{"compound": "Ga2 Te3", "space_group": "Imm2", "method": "PET-OMAD-S (machine-learned potential)", "G_VRH [GPa]": 18.79, "E_Hill [GPa]": 45.61, "Poisson's ratio from the Hill-averaged bulk and shear moduli": 0.214, "polycrystalline longitudinal sound velocity [km/s]": 3.007, "polycrystalline shear wave velocity [km/s]": 1.815, "elastic-constant Debye temperature T_D [K]": 191.4, "experiment": "Ga2 Te3 (zinc-blende, F-43m): Debye temperature = 245 K (polycrystal, from elastic constants, sound velocities)"}
{"compound": "B2 Ba1 S5 Sr1", "space_group": "P1", "method": "r2SCAN meta-GGA", "lowest ω_opt(Γ) (< 0 if imaginary) [cm^-1]": 58.13, "direction-averaged optical dielectric constant": 3.867, "directionally averaged long-wavelength refractive index": 1.966}
{"compound": "ordered Cs0.5K0.5Br", "space_group": "R-3m", "system": "under 1 GPa pressure", "method": "r2SCAN meta-GGA", "lowest ω_opt(Γ) (< 0 if imaginary) [cm^-1]": 68.30}
{"compound": "Au1 F1 Rb2", "space_group": "R-3m", "method": "SevenNet-0+D3(BJ) (machine-learned potential)", "G_VRH [GPa]": 9.43, "E_Hill [GPa]": 24.81, "elastic stiffness c11 [GPa]": 30.97, "elastic stiffness c12 [GPa]": 15.24, "elastic stiffness c13 [GPa]": 18.57, "elastic stiffness c33 [GPa]": 36.29}